Calculated properties

P transport along the (11-21)/[1-100] symmetric tilt grain boundary in hexagonal close-packed Ru; DFT (r2SCAN) (remark: this method missed its lab check); segregation energy, E_seg, with respect to the most stable bulk site in Ru (negative for attraction): -1.16 eV